DFT results

[r2SCAN with half a core hole] amorphous phase of In-Ga-Zn-O with 3:2:1 cation stoichiometry, O atom (neighbours Ga at 1.83 Å (which has 3 O), Ga at 1.88 Å (4 O), Zn at 2.01 Å (4 O); 1.74 Å from the defect) at an O vacancy (charge 0; the missing O was bonded to 1 In, 1 Ga and 1 Zn; nearest metals Zn at 2.1 Å, In at 2.3 Å, Ga at 2.5 Å, Ga at 2.6 Å and Zn at 3.2 Å) (remark: such values missed their lab check; a learned potential made the glass): shift of the onset of the O K-edge absorption (relative to the same atom without the defect) = -0.64 eV, shift of the centroid of the O K-edge absorption (relative to the same atom without the defect) = 0.84 eV
[rev-vdW-DF2 with spin-orbit coupling] a bilayer of H-MoSTe (Te-Mo-S from the bottom) on H-MoSTe (S-Mo-Te from the bottom) in AbA BcB stacking, sites lettered from the bottom, anions in capitals (remark: not checked against measurements): splitting of the top two valence bands at K = 42 meV, mean electrostatic potential at the upper layer's atoms minus the lower's = -17.6 mV